Calculated properties

Crystal  System  Functional  Remark  Share of the conduction band edge on Mo [%]  Spin splitting of the conduction band edge (minority minus majority) [eV]
molybdenum-doped GeO₂ in the rutile (P42/mnm) structure (Mo on 4.17% of Ge sites, 1.5×10²¹ Mo atoms per cm³)  periodic array of neutral dopants, at the undoped r2SCAN lattice, no spin-orbit coupling  HSE06 on r²SCAN geometries  not checked against measurements  0.6  0.015